Calculated properties

DFT-HSE06 gives an O vacancy with added NH near the interface of amorphous HfO2 on amorphous In2O3 (0.0 Å into the amorphous HfO2 from interface 1) (remark: one site in one model; the passivant doesn't stay bonded at the defect; the defect moves or rebonds away from this site; its depth differs with its charge; this method missed its lab check) an isotropic N-14 hyperfine coupling of the atom with the most spin (charge state +5) of 38.2 MHz. DFT-HSE06 gives a Ga vacancy near the GaN(1-100)/SiO2 interface (6.3 Å deep in GaN, measured from interface 1, 4-fold coordinated by N) (remark: one site in one model; the defect moves or rebonds away from this site; this method missed its lab check) an isotropic N-14 hyperfine coupling of the atom with the most spin (charge state +4) of 62.0 MHz. DFT-HSE06 gives defect complex of N_O and H near the interface of amorphous Al2O3 on amorphous In3GaZn2O8 (0.1 Å into the a-In3GaZn2O8 from interface 1) (remark: one site in one model; the passivant doesn't stay bonded at the defect; its depth differs with its charge; this method missed its lab check) an isotropic N-14 hyperfine coupling of the atom with the most spin (charge state +5) of 17.3 MHz. DFT-HSE06 predicts that a Ga vacancy near the GaN(0001)/HfO2 interface (GaN (000-1) N-face against HfO2, interface 2, 4.2 Å into GaN, site bonded to 4 N) (remark: one site in one model; this method missed its lab check) has an isotropic N-14 hyperfine coupling of the atom with the most spin (charge state -1) of 18.3 MHz.